Calculated properties

Formula & Symmetry & Functional & Result \\
\hline
monoclinic ZrV$_2$O$_6$ & Cm & spin-polarised G0W0 from HSE06 (with r2SCAN+U's spin-orbit coupling added) & conduction band edge spin splitting (HSE06+G0W0 with SOC) 0.00 eV; HSE06+G0W0 band gap with spin-orbit coupling 2.93 eV; E(lowest empty d) − E$_{CBM}$ (G₀W₀/HSE06 + SOC) 0.00 eV \\
tetragonal ordered CuIn$_{0.5}$Al$_{0.5}$Se$_2$ & I$\bar{4}$ & DFT (r2SCAN) & net magnetization 0.00 μ_B/atom \\